WC gives SrLaAgSTe₂ (space group Cmcm) a theoretical band gap of 1.01 eV.
LDA predicts that a two-dimensional crystal of LuSbI₆ (space group C2) (3-layer) has an ionization potential of 6.36 eV.
HSE06 gives a (101)-oriented Cu₂ZnBr₄ surface (space group I-42m) (t_film = 14.9 Å) a theoretical smallest direct gap of 3.130 eV.
PBEsol predicts that Mo_Sc in Sc₂AsS (space group R-3m) (substitution level 1/14) has a density of states within about 0.4 eV of the Fermi level of 0.363 states/eV per atom.
SevenNet-0 (machine-learned potential) predicts that Be2Y2SiO7 (space group P-421m) has an energy of formation of -3.20 eV per atom.
r2SCAN gives a (110)-oriented Y₂Pt₆Si surface (space group C2/m) (t_film = 9.5 Å) a surface energy of 1.88 J/m².
PBEsol gives GaAlSSe₂ (space group Cc) a hole mass (harmonic mean over directions) of 0.481 m_e, a shear modulus (Hill average) of 21.56 GPa, a Young's modulus (Hill average) of 53.02 GPa, a Poisson's ratio (Hill average) of 0.230, a longitudinal speed of sound in a polycrystal of 3.902 km/s and a transverse speed of sound in a polycrystal of 2.312 km/s.
HSE06 predicts that the (110) face of FrAt (francium astatide) (space group Pm-3m) (t_film = 13.2 Å) has a theoretical band gap of 3.28 eV.
r2SCAN predicts that the (0001) surface of D019 Co3Pt (space group P63/mmc) (8.2 Å film) has a net moment of 1.57 μB per atom.
SevenNet-0 (machine-learned potential) gives F_O in Cs₄PtO₄ (space group I4/m) (substitution level 1/16) a substitution energy of -1.94 eV.
PBEsol gives Zn_Pd in PdNiGa (space group P4/nmm) (substitution level 1/8) a density of states within about 0.4 eV of the Fermi level of 0.555 states/eV per atom.
PBEsol gives Sc_Zr (site 1 of 2) in ordered Hf₀.₂Zr₀.₈Co (space group P4/mmm) (substitution level 1/16) a density of states within about 0.4 eV of the Fermi level of 0.986 states/eV per atom.
HSE06 predicts that ordered Cd₀.₂Hg₀.₄Zn₀.₄S (space group R3m) has a theoretical band gap of 1.26 eV.
PET-MAD-S 1.6 (machine-learned potential) gives Yᵢ⁰ in YGa₃ (space group Pm-3m) (supercell size: 32 atoms, chemical potential limit: Y-rich) a defect formation energy of -1.02 eV.
r2SCAN+rVV10 predicts that a (10-10)-oriented CaSn₂Te₃ surface (space group P-3m1) (t_film = 15.4 Å) has a surface energy of 0.51 J/m².
r2SCAN+D3(BJ) predicts that Al₂S₂Se (space group I4₁md) (remark: doubtful: it includes the strain energy of another functional's geometry) has an energy of formation of -1.20 eV per atom.
MACE-MPA-0 (machine-learned potential) gives Ti₂AgCu₃ (space group P3m1) (remark: without LO-TO splitting) a top optical phonon of 211 cm⁻¹.
AM05 gives SrMnCr₂O₈ (space group P-3) (remark: not the ground state) a largest spin moment on one atom of 4.115 μB.
HSE06 predicts that ordered Hf₀.₅Zr₂.₅AuN (space group I4/mmm) (remark: doubtful: the cell and its end members may not have kept one structure) has an energy of mixing from Hf3AuN and Zr3AuN in the Pm-3m structure of -2.686 meV/atom.
DSH gives Tl_Rb⁰ in RbTl₃I₄ (space group Cmmm) (periodic cell with 32 atoms) a theoretical widest gap near the Fermi level of 3.321 eV and a theoretical gap between filled and empty levels of 3.321 eV.
r2SCAN predicts that Ir_Ru in Sc₄RuZnGa₂ (space group R-3m) (substitution level 1/4) has a substitution energy of -0.81 eV.
SOGGA predicts that Ni substituting for Rh (next to 8 Rh and 4 Ru) in Ru4Rh5 (space group I4/mmm) (1 in 15) (remark: doubtful: it includes the strain energy of another functional's geometry) has a substitution energy of 0.30 eV.
r2SCAN predicts that Bᵢ⁰ in VGe₂ (vanadium digermanide) (space group I4/mmm) (supercell size: 27 atoms, chemical potential limit: V-rich) has a defect formation energy of 1.00 eV.
MACE-MPA-0 (machine-learned potential) predicts that Nb₄W₂Mo₃ (space group P-3m1) (remark: without LO-TO splitting) has a top optical phonon of 230 cm⁻¹.